Computed values

formula; space group; functional; remark; formation energy per atom [eV atom⁻¹]
Co4InGe3; R3; GGA-PBEsol; -; -0.1
GaAl2BSb4; Pmm2; GGA-PBEsol; -; 0.1
CaSnTi2O6; Pmm2; GGA-PBEsol; -; -2.8
ZrSnS2Se2; Pm; PET-MAD-S 1.6 (machine-learned potential); doubtful: it includes the strain energy of another functional's geometry; -1.0
Mn3Fe3Sn2; P4mm; r2SCAN meta-GGA; doubtful: it includes the strain energy of another functional's geometry; 0.1
WAg; Cmmm; GGA-PBE; doubtful: it includes the strain energy of another functional's geometry; 0.7
PbZnTe2; P3m1; SevenNet-0 (machine-learned potential); doubtful: it includes the strain energy of another functional's geometry; -0.3
W3Ti2Al4; C222; MACE-MPA-0 (machine-learned potential); -; 0.0